Calculated properties

We ran MACE-MPA-0 (machine-learned potential) on Mg1 O2 Zn1 (space group No. 8) (Cm ordered phase, 50% dissimilar pairs) and found that its total energy with respect to the Cm configuration with 56% unlike-atom pairs is 1.334 meV/atom.